Simulation summary

Within PBEsol, SrLa (space group P-6m2, no. 187) is found to have a lattice parameter a of 3.852 Å, a unit cell dimension c of 6.443 Å, a D_calc of 4.544 g/cm³, a mean NN distance of 3.852 Å and a min. internuclear distance of 3.852 Å.